DFT results

molybdenum monophosphide (P-6m2), substrate-free layer, 0.8 nm thick, parallel to the (0001) plane, conduction along [11-20] at 300 K, ordered array of 5.5 nitrogen adatoms per nm² on the upper face of 5 atomic layers ending in molybdenum on both sides / PBEsol + non-self-consistent spin-orbit coupling on rescaled r2SCAN geometries (remark: not checked against measurements) / width-normalized ballistic conductance at ΔE_F = -0.2 eV 5.32 G₀/nm / width-normalized ballistic conductance at ΔE_F = -0.1 eV 4.68 G₀/nm / width-normalized ballistic conductance at ΔE_F = +0.1 eV 4.15 G₀/nm / width-normalized ballistic conductance at ΔE_F = +0.2 eV 4.17 G₀/nm
gaseous SiF3(NH3)⁺, singlet, cation of: amminetrifluorosilicon / ωB97X-D3(BJ) / ZPE 1.371 eV / lowest harmonic wavenumber ν̃_min 104 cm-1 / harmonic wavenumber of the highest-frequency mode 3486 cm-1
reaction Ru(PhEt)(chd)* + O* → Ru(chd)* + cyclo[C(CH2CH3)(O)CHCHCHCHCH]* on Ru(0001), PhEt: ethylbenzene, chd: 1,3-cyclohexadiene / harmonic transition-state theory on rev-vdW-DF2 (remark: this method missed its lab check on barriers; the path may rise further; only an estimate, as no saddle converged) / log10(k_f/s⁻¹) at 200 °C, per site at unit coverages -9.2 / log10(k_f/s⁻¹) at 300 °C, per site at unit coverages -5.2 / log10(k_f/s⁻¹) at 400 °C, per site at unit coverages -2.4 / log10 of the site-normalized backward rate constant in s⁻¹ at unit coverages, 300 °C -14.2
hydroxylated anatase TiO2(001) at a terminal OH coverage of 4.7 nm⁻², C atom (in C6H15O3Ti; bonded to H, O and 2 C; one of 2 alike) of the adsorbed product of the step O-Ti(OiPr)3* + H2O → O-Ti(OH)(OiPr)2* + iPrOH (earlier: Ti(OiPr)4 binds at O-H and loses OiPr as iPrOH), at a coverage of 0.78/nm² / HSE06 ΔSCF on r2SCAN+rVV10 geometries (remark: its lab check passed, but had no case like this; the real surface's full reconstruction is left out; the product may have lower forms) / C 1s core ionization energy (relative to the vacuum level of the surface with no adsorbate, calibrated using one experimental peak) 291.66 eV
intermediate 1 for Si-N scission in Si(NH2)2F-NHSiH3 (Si3N4 cluster model) by aqueous HF2⁻, 4 further explicit waters, etchant at 1 mol/L, associative path; at this point: adduct / ωB97M-V/SMD//B3LYP-D4 / Si(central)–N(leaving) Wiberg index 0.75 / IAO net charge q(Si) of the central atom 1.83 e / IAO partial charge of the leaving nitrogen atom -1.19 e
vitreous HfSiO4, one Ar atom, at the bottleneck of one simulation cell, within a ring of 3 Hf, 2 Si and 5 O, centered 2.04 Å from the nearest atom of the unperturbed glass, shortest contact Ar···O 2.58 Å / r2SCAN+rVV10 (remark: a learned potential made the glass) / diffusion jump length λ 5.3 Å / max net atomic shift over the hop (glass atoms only) 0.3 Å / E_TS − E(shallower site) for that single hop at coarser settings 1.24 eV / hopping barrier for that one jump from its deeper minimum, using coarser settings 2.07 eV
In-Zn-O in the amorphous phase (In:Zn at. ratio 1:1), O atom (bonded to 2 In and 2 Zn; to 3 In and 1 Zn without the defect; 2.39 Å from the defect) at an O vacancy (charge 0; the missing O was bonded to 1 In and 3 Zn; nearest metals Zn at 1.5 Å, Zn at 1.7 Å, Zn at 1.7 Å, Zn at 2.7 Å and In at 3.0 Å) / DFT (r2SCAN) (remark: such values missed their lab check; a learned potential made the glass; it may ionize in a larger cell; includes a lasting rearrangement of the glass) / ¹⁷O NMR quadrupolar coupling parameter C_Q -2.43 MHz / EFG asymmetry parameter η 0.44
bare C54-TiSi2(001), surface Ti atom (bonded to 8 Si, and to F of the adsorbate; 2.1 Å below the adsorbate-free surface's top heavy atom) beside intact adsorbed MoF6, coverage 0.64 per nm² / RPBE ΔSCF on r2SCAN+rVV10 geometries (remark: its lab check passed, but had no case like this; the thin slab distorts; the surface is metastable, as it has a lower form; partly dissociated, with a bond stretched by over 18%; its calibration, in a metal, may not carry over; at best metastable, as a reacted form is lower; a bond of the surface opens) / BE(Ti 2p3/2) relative to the Fermi edge with single-line experimental calibration 453.95 eV
Br-covered Ti(0001) (3.4 Br atoms per nm² on the terrace), etch step *TiBr + *Br → TiBr2(g) (the Ti is an adatom, and takes Br from the terrace), 1.19 nm² surface cell / r2SCAN+rVV10 (remark: r2SCAN+rVV10's magnetism here may be an artefact; the open-shell product is less sure) / zero-point energy correction to the reaction energy, products separated -0.04 eV
gas-phase dissociation GaMe2(NC4H8) → GaMe2 + NC4H8, ligand: pyrrolidino / ωB97M-V//ωB97X-D3(BJ) (remark: not checked against measurements) / bond cleavage energy at 0 K 3.35 eV
single Ta-for-Co substitution 0.2 Å under the mixed Al–Co termination of CoAl(110) / rev-vdW-DF2 (remark: this method missed its lab check on pure metals) / E_f(Ta_Co) vs. solid Ta and FM bulk Co 1.51 eV
gadolinium-doped Al0.67Sc0.33N, hexagonal BN-like polymorph with planarity enforced, 4.17% cation-site doping, fully relaxed Al30Sc16Gd2N48 supercell, one special quasi-random structure / HSE06 on r2SCAN+rVV10 geometries (remark: not checked against measurements) / total energy relative to the wurtzite structure 94.9 meV per formula unit
isolated neutral Mn–Bi diatomic system, lowest-energy state found, μ > 0 for Bi(δ+) polarity / scalar-relativistic r2SCAN / dipole moment at R = 2.4 Å -3.11 D
elementary step SiH2OC(CH3)(CHC(CH3)(O))(ads) → acac(ads) + SiH2(ads) on the Mo(321) surface, acac: acetylacetonate / RPBE//rev-vdW-DF2 (remark: not checked against measurements) / reaction energy at infinite separation of the adsorbed species -0.84 eV
tetragonal (P42/nmc) ZrO2:Sc with Sc at a cation-site fraction of 18.8% and compensating V_O at an O-site fraction of 4.69%, fully relaxed Zr26Sc6O61 supercell, one special quasi-random structure / hybrid DFT (HSE06) (remark: not checked against measurements) / mean high-frequency relative permittivity 4.60
amorphous SiO2 film with Mo(110) top and bottom electrodes and 1.8 × 10¹⁴ cm⁻² of extra oxygen, O atom (bonded to 2 Si at 1.62 to 1.63 Å with an angle of 126°; 4.2 Å into the amorphous SiO2 from the electrode's outer plane) in a stack / DFT (r2SCAN) (remark: one small model of the interface; the stack has a lower, rebuilt form) / ground-state net Bader charge on the oxygen atom -1.68 e / occupancy gain of the atom carrying the core hole (states within about ±1 eV of E_F) 0.00